Calculated properties

S3SnSr2 in C2/c was studied in PET-MAD-S 1.6 (machine-learned potential) (remark: without LO-TO splitting), where its ω_max(Γ) equals 232 cm⁻¹.
Within DFT-PBEsol, Al2Cs2P2S in C2/m (remark: without LO-TO splitting) is found to have an ω_max(Γ) of 432 cm⁻¹.
Within EAM (force field), Mg5Zr4 in I4/mmm (remark: without LO-TO splitting) is found to have an ω_max(Γ) of 286 cm⁻¹.
Ag2GeS4Sb in Pmn21 was studied in PET-OMAD-S (machine-learned potential) (remark: without LO-TO splitting), where its ω_max(Γ) equals 306 cm⁻¹.